* Hf3ZnN (Cmcm): r2SCAN+rVV10, from the optical spectrum plasma energy of the free electrons 3.91 eV
* La4Zn2O (I4/mmm, #139): r2SCAN, from the optical spectrum plasma energy of the free electrons 2.43 eV
* HgMn2Te4 (Fd-3m, #227): r2SCAN, from the optical spectrum plasma energy of the free electrons 2.43 eV
* Y4C5 (Pbam, #55): r2SCAN, from the optical spectrum plasma energy of the free electrons 3.30 eV
* LiZn3Ga (Cmcm, #63): r2SCAN, from the optical spectrum plasma energy of the free electrons 6.41 eV
* MnAl2Si (P6_3/mmc, #194): r2SCAN, from the optical spectrum plasma energy of the free electrons 3.09 eV
* Li2AuSn (F-43m): r2SCAN, from the optical spectrum plasma energy of the free electrons 6.81 eV
* Ni5InAs (P4/mmm): r2SCAN, from the optical spectrum plasma energy of the free electrons 2.82 eV
* TlHo5Te4 (I4/m): r2SCAN, from the optical spectrum plasma energy of the free electrons 3.57 eV
* Nd3MnBi5 (P6_3/mcm, #193): r2SCAN+rVV10, from the optical spectrum plasma energy of the free electrons 3.34 eV
* Li4Pd3 (I4/mmm), wavelength: 2480, thickness: 10: r2SCAN, from the optical spectrum plasma energy of the free electrons 6.71 eV
* Hf2FeAl3 (R-3m, #166), wavelength: 633, thickness: 10: r2SCAN, from the optical spectrum plasma energy of the free electrons 3.92 eV